DFT results

compound  symmetry  system  theory  density of states within about 0.4 eV of the Fermi energy [states/eV per atom]
cubic SnGaCo  F$\bar{4}$3m  point defect Zn$_\text{Ga}$, 1 in 8  DFT-HSE06  0.482